Calculated properties

Calculations on CaMn2NbO6 (space group P1, triclinic) with r2SCAN+rVV10 yield an orientationally averaged effective hole mass (harmonic average) of 2.140 mₑ and a maximum site-projected spin moment of 4.198 Bohr magnetons.